Relaxed structures from a DFT study of the reaction SiMe3(NHSiMe3) → SiMe3* + NHSiMe3* (dissociative adsorption) on bare monoclinic HfO2(-111)

They can include metastable forms, forms that only their symmetry keeps from distorting, and reference structures, such as a clean host or a free molecule. Many lattices were held, and may come from another functional. Learned potentials proposed many of the starting structures, and made any amorphous part.

A slab (6 C, 19 H, 36 Hf, 1 N, 72 O and 2 Si atoms), relaxed in r2SCAN+rVV10 with the first 36 atoms held:
136
Lattice="11.8704 0 0 -4.9449 11.0328 0 0 0 27.5" pbc="T T F"
O 7.925 3.174 6
O 2.319 6.852 6
O -3.286 10.529 6
O 10.59 0.415 6.448
O 4.985 4.093 6.448
O -0.62 7.771 6.448
O 4.385 0.5 6.553
O -1.22 4.177 6.553
O 5.045 7.855 6.553
O 8.164 0.628 6.949
Hf 9.442 2.306 6.904
O 2.559 4.306 6.949
Hf 3.837 5.984 6.904
O -3.046 7.983 6.949
Hf -1.768 9.662 6.904
O 1.771 1.988 7.136
O 8.036 5.665 7.136
O 2.431 9.343 7.136
Hf 3.791 2.556 7.16
Hf -1.815 6.234 7.16
Hf 4.451 9.911 7.16
Hf 6.25 0.095 7.445
Hf 0.579 0.316 7.425
Hf 0.645 3.773 7.445
Hf 6.844 3.994 7.425
Hf 6.91 7.45 7.445
Hf 1.239 7.671 7.425
O 5.826 2.099 7.943
O 0.221 5.776 7.943
O 6.486 9.454 7.943
O -0.571 2.208 8.154
O 5.695 5.886 8.154
O 0.089 9.564 8.154
O 8.513 3.061 8.492
O 2.908 6.738 8.492
O -2.697 10.416 8.492
O 3.74 2.88 9.134
O -1.861 6.591 9.129
O 4.385 10.257 9.131
O 6.64 0.175 9.506
O 1.033 3.859 9.495
O 7.293 7.538 9.501
O 0.229 0.269 9.726
O 6.493 3.936 9.737
O 0.897 7.629 9.73
Hf 5.501 2.013 10.031
Hf -0.123 5.706 10.026
Hf 6.119 9.401 10.068
O 4.214 0.43 10.211
O -1.396 4.12 10.169
O 4.871 7.772 10.19
Hf -0.287 2.248 10.268
Hf 5.985 5.924 10.265
Hf 0.376 9.612 10.272
Hf 8.536 3.547 10.493
Hf 2.939 7.194 10.475
Hf -2.684 10.886 10.491
O 9.646 1.698 10.588
O 4.031 5.341 10.561
O -1.558 9.035 10.578
Hf 2.767 3.747 10.736
Hf -2.845 7.445 10.738
Hf 8.431 0.075 10.794
O 1.752 1.835 11.048
O 8.03 5.536 11.026
O 2.422 9.186 11.069
O 7.227 1.908 11.29
O 1.609 5.594 11.271
O -3.975 9.279 11.277
O 4.517 2.876 11.648
O -1.09 6.566 11.64
O 5.146 10.227 11.639
O -0.258 2.796 12.261
O 5.993 6.354 12.276
O 0.43 10.095 12.31
O 8.787 3.623 12.598
O 3.212 7.239 12.587
O -2.354 10.919 12.615
O 2.426 3.689 12.824
O -3.18 7.37 12.84
O 8.043 0 12.922
Hf 2.17 9.075 13.221
Hf 1.362 1.803 13.317
Hf 7.589 2.028 13.334
Hf 7.675 5.465 13.323
Hf 1.992 5.68 13.323
Hf -3.634 9.365 13.344
O 0.217 0.12 13.469
Hf 4.451 3.23 13.611
Hf -1.133 6.921 13.601
O 0.894 7.507 13.622
O 6.462 3.794 13.652
O 6.321 8.809 13.754
Hf -0.614 10.862 13.803
O 5.673 1.459 13.888
Hf -1.23 3.504 13.853
O 0.1 5.19 13.878
Hf 5.073 7.14 13.863
Hf 5.121 10.592 13.885
O 9.428 1.759 14.222
O 3.852 5.28 14.222
O -1.658 8.974 14.171
O 3.238 1.681 14.29
O -2.335 5.381 14.313
O 3.873 8.922 14.333
O 0.283 2.594 14.758
O 6.604 6.289 14.77
O 1.047 9.953 14.829
H 7.684 8.201 15.736
H -3.483 9.879 15.876
N 5.515 10.765 15.91
H 10.628 0.72 16.102
C -3.997 9.055 16.4
H 4.089 0.602 16.501
Si 1.046 9.978 16.49
H -1.446 9.958 16.642
H 0.447 7.591 16.74
H 4.866 7.698 16.669
H 7.064 1.128 16.839
H 2.205 7.814 16.755
H 3.347 10.883 16.764
C -0.648 10.644 16.936
C 7.29 0.096 17.135
C 1.256 8.233 17.105
Si 6.252 9.751 17.077
H -3.297 8.71 17.167
C 5.159 8.301 17.536
H 4.239 8.643 18.02
H -0.733 10.787 18.019
H 7.318 0.074 18.231
H 5.676 7.624 18.223
H 1.256 8.18 18.198
H 0.377 0.544 18.384
C 6.646 10.731 18.621
H 10.68 0.105 19.071
H 7.149 10.121 19.377

A slab (6 C, 19 H, 36 Hf, 1 N, 72 O and 2 Si atoms), relaxed in r2SCAN+rVV10 with the first 36 atoms held:
136
Lattice="11.8704 0 0 -4.9449 11.0328 0 0 0 27.5" pbc="T T F"
O 7.925 3.174 6
O 2.319 6.852 6
O -3.286 10.529 6
O 10.59 0.415 6.448
O 4.985 4.093 6.448
O -0.62 7.771 6.448
O 4.385 0.5 6.553
O -1.22 4.177 6.553
O 5.045 7.855 6.553
O 8.164 0.628 6.949
Hf 9.442 2.306 6.904
O 2.559 4.306 6.949
Hf 3.837 5.984 6.904
O -3.046 7.983 6.949
Hf -1.768 9.662 6.904
O 1.771 1.988 7.136
O 8.036 5.665 7.136
O 2.431 9.343 7.136
Hf 3.791 2.556 7.16
Hf -1.815 6.234 7.16
Hf 4.451 9.911 7.16
Hf 6.25 0.095 7.445
Hf 0.579 0.316 7.425
Hf 0.645 3.773 7.445
Hf 6.844 3.994 7.425
Hf 6.91 7.45 7.445
Hf 1.239 7.671 7.425
O 5.826 2.099 7.943
O 0.221 5.776 7.943
O 6.486 9.454 7.943
O -0.571 2.208 8.154
O 5.695 5.886 8.154
O 0.089 9.564 8.154
O 8.513 3.061 8.492
O 2.908 6.738 8.492
O -2.697 10.416 8.492
O 3.739 2.879 9.134
O -1.861 6.591 9.129
O 4.385 10.257 9.131
O 6.64 0.175 9.506
O 1.033 3.859 9.495
O 7.293 7.538 9.501
O 0.229 0.269 9.726
O 6.493 3.936 9.737
O 0.897 7.629 9.73
Hf 5.501 2.013 10.031
Hf -0.123 5.706 10.026
Hf 6.119 9.401 10.068
O 4.214 0.43 10.21
O -1.396 4.12 10.169
O 4.871 7.771 10.19
Hf -0.287 2.248 10.269
Hf 5.985 5.924 10.264
Hf 0.376 9.612 10.272
Hf 8.536 3.547 10.493
Hf 2.939 7.193 10.474
Hf -2.684 10.886 10.491
O 9.646 1.698 10.588
O 4.031 5.341 10.561
O -1.558 9.035 10.578
Hf 2.767 3.747 10.736
Hf -2.845 7.446 10.738
Hf 8.431 0.075 10.793
O 1.751 1.835 11.048
O 8.029 5.537 11.026
O 2.423 9.186 11.068
O 7.227 1.909 11.29
O 1.609 5.594 11.271
O -3.975 9.279 11.278
O 4.517 2.876 11.648
O -1.09 6.565 11.641
O 5.145 10.226 11.639
O -0.258 2.797 12.261
O 5.993 6.354 12.276
O 0.43 10.096 12.309
O 8.787 3.623 12.597
O 3.213 7.239 12.586
O -2.355 10.919 12.616
O 2.426 3.69 12.824
O -3.18 7.37 12.84
O 8.043 0 12.922
Hf 2.171 9.075 13.22
Hf 1.361 1.803 13.318
Hf 7.588 2.028 13.334
Hf 7.674 5.466 13.322
Hf 1.992 5.68 13.323
Hf -3.634 9.364 13.345
O 0.217 0.119 13.469
Hf 4.451 3.23 13.611
Hf -1.132 6.921 13.601
O 0.894 7.506 13.62
O 6.461 3.794 13.65
O 6.32 8.808 13.753
Hf -0.614 10.862 13.802
O 5.673 1.459 13.889
Hf -1.231 3.505 13.853
O 0.101 5.19 13.88
Hf 5.073 7.14 13.862
Hf 5.12 10.592 13.884
O 9.427 1.76 14.221
O 3.852 5.28 14.223
O -1.657 8.974 14.171
O 3.237 1.681 14.289
O -2.336 5.382 14.314
O 3.872 8.923 14.333
O 0.281 2.592 14.759
O 6.603 6.289 14.77
O 1.046 9.951 14.826
H 7.686 8.202 15.732
H -3.482 9.88 15.876
N 5.518 10.765 15.909
H 10.64 0.718 16.097
C -3.995 9.055 16.398
H 4.081 0.606 16.48
Si 1.043 9.983 16.487
H 0.42 7.606 16.747
H 4.937 7.648 16.674
H -1.447 9.963 16.651
H 3.346 10.891 16.743
H 7.06 1.133 16.827
H 2.18 7.806 16.76
C -0.65 10.657 16.928
C 7.291 0.102 17.122
C 1.237 8.239 17.109
Si 6.252 9.749 17.074
H -3.294 8.708 17.163
C 5.163 8.294 17.529
H 4.211 8.631 17.949
H -0.729 10.817 18.009
H 7.328 0.082 18.217
H 1.237 8.191 18.202
H 5.658 7.658 18.27
H 0.397 0.526 18.386
C 6.646 10.729 18.619
H 10.682 0.125 19.053
H 7.125 10.113 19.386

A slab (6 C, 19 H, 36 Hf, 1 N, 72 O and 2 Si atoms), relaxed in r2SCAN+rVV10 with the first 36 atoms held:
136
Lattice="11.8704 0 0 -4.9449 11.0328 0 0 0 27.5" pbc="T T F"
O 7.924 3.174 6
O 2.319 6.852 6
O -3.286 10.529 6
O 10.59 0.416 6.448
O 4.985 4.093 6.448
O -0.62 7.771 6.448
O 4.385 0.5 6.553
O -1.22 4.177 6.553
O 5.045 7.855 6.553
O 8.164 0.628 6.949
Hf 9.442 2.306 6.904
O 2.559 4.306 6.949
Hf 3.837 5.984 6.904
O -3.046 7.983 6.949
Hf -1.768 9.662 6.904
O 1.771 1.988 7.136
O 8.036 5.665 7.136
O 2.431 9.343 7.136
Hf 3.79 2.556 7.16
Hf -1.815 6.234 7.16
Hf 4.451 9.911 7.16
Hf 6.25 0.095 7.445
Hf 0.579 0.316 7.425
Hf 0.645 3.773 7.445
Hf 6.844 3.994 7.425
Hf 6.91 7.45 7.445
Hf 1.239 7.671 7.425
O 5.826 2.098 7.943
O 0.221 5.776 7.943
O 6.486 9.454 7.943
O -0.571 2.208 8.154
O 5.695 5.886 8.154
O 0.09 9.564 8.154
O 8.513 3.06 8.492
O 2.908 6.738 8.492
O -2.697 10.416 8.492
O 3.739 2.889 9.128
O -1.873 6.584 9.135
O 4.399 10.251 9.128
O 6.635 0.177 9.503
O 1.031 3.865 9.493
O 7.302 7.534 9.503
O 0.219 0.263 9.729
O 6.5 3.946 9.729
O 0.894 7.634 9.734
Hf 5.487 2.02 10.025
Hf -0.127 5.713 10.019
Hf 6.168 9.375 10.041
O 4.218 0.427 10.222
O -1.395 4.11 10.169
O 4.879 7.782 10.176
Hf -0.284 2.248 10.263
Hf 5.986 5.924 10.268
Hf 0.358 9.617 10.322
Hf 8.542 3.546 10.498
Hf 2.938 7.211 10.475
Hf -2.691 10.873 10.498
O 9.651 1.672 10.596
O 4.038 5.357 10.57
O -1.567 9.029 10.568
Hf 8.38 0.084 10.726
Hf 2.766 3.765 10.726
Hf -2.85 7.457 10.781
O 1.76 1.839 11.025
O 8.03 5.52 11.057
O 2.413 9.193 11.064
O 7.221 1.92 11.269
O 1.62 5.613 11.265
O -3.975 9.285 11.288
O 4.529 2.905 11.621
O -1.088 6.558 11.631
O 5.128 10.186 11.624
O -0.234 2.806 12.25
O 6.013 6.408 12.276
O 0.405 10.044 12.374
O 8.821 3.564 12.611
O 3.23 7.276 12.593
O -2.329 10.946 12.604
O 2.441 3.699 12.801
O 3.088 11.03 12.828
O -3.194 7.367 12.873
Hf 2.119 9.089 13.234
O 0.17 0.157 13.345
Hf 1.403 1.804 13.275
Hf 7.587 1.995 13.314
Hf 7.702 5.464 13.33
Hf 2.028 5.685 13.318
Hf -3.533 9.415 13.474
Hf 4.484 3.244 13.583
O 6.496 3.787 13.64
Hf -1.1 6.859 13.593
Hf 5.141 10.592 13.577
O 0.946 7.464 13.696
O 5.679 1.446 13.853
Hf -1.192 3.466 13.857
O 0.14 5.125 13.858
Hf 5.107 7.171 13.862
O 6.383 8.872 13.886
O -1.484 8.824 13.981
Hf -0.719 10.846 13.954
O 9.473 1.605 14.201
O 3.889 5.304 14.204
O 3.267 1.76 14.267
O -2.321 5.319 14.314
O 3.923 9.025 14.298
O 0.314 2.535 14.751
O 6.608 6.284 14.772
O 1.09 9.993 14.904
N -2.731 10.503 15.329
H 1.817 0.404 15.489
H 8.343 7.353 15.936
H 8.517 0.508 16.233
H 6.249 9.396 16.334
H -1.85 7.609 16.487
Si 1.42 10.284 16.506
H 5.806 1.649 16.611
H 4.299 0.727 16.669
C -2.899 7.845 16.689
H 3.862 9.864 16.722
Si -3.203 9.683 16.815
H 11.525 0.005 16.928
C 3.196 10.719 16.853
C 5.342 0.74 17.006
H 1.647 7.92 17.133
C 6.828 9.977 17.06
H -0.035 8.429 17.314
C 1.001 8.742 17.464
H -3.157 7.37 17.644
H 8.219 0.016 17.896
H 5.308 0.831 18.097
H 6.494 9.683 18.06
C -2.362 10.351 18.349
H 2.48 0.405 18.425
H -1.299 10.11 18.402
H 1.161 8.872 18.539
H -2.845 9.912 19.229
